{"formula": "wurtzite GaN", "case": "pair made of Cd incorporated on the Ga sublattice and Mn incorporated on the Ga sublattice, charge 0, spin 3/2, about Cs symmetry, nucleus: Ga with 4 N at 1.94 to 1.95 Å, 3.22 Å from the atom with the most spin, mean of 2 alike", "xc": "HSE06", "⁶⁹Ga quadrupole coupling constant [MHz]": 4.09, "quadrupolar asymmetry parameter ηQ": 0.80, "atomic spin population (Voronoi partitioning) [electrons]": 0.013, "s-orbital spin population in the atom's PAW sphere [electrons]": 0.003, "PAW-sphere p spin population of the atom [electrons]": 0.007, "d-projected spin magnetization within the atom's PAW sphere [electrons]": 0.003}
{"formula": "beta-Ga₂O₃", "case": "pair made of Li incorporated on the Ga sublattice and the O vacancy, charge -1, spin 1/2, on the O site with 3 Ga at a mean 1.91 Å and the Ga site with 6 O at a mean 2.00 Å, about C1 symmetry, nucleus: Ga with 3 O at 1.85 to 1.90 Å, with the most spin", "xc": "HSE06", "remark": "this charge is never the stable one", "⁶⁹Ga quadrupole coupling constant [MHz]": -11.8, "quadrupolar asymmetry parameter ηQ": 0.66, "atomic spin population (Voronoi partitioning) [electrons]": 0.525, "s-orbital spin population in the atom's PAW sphere [electrons]": 0.156, "PAW-sphere p spin population of the atom [electrons]": 0.135, "d-projected spin magnetization within the atom's PAW sphere [electrons]": 0.005}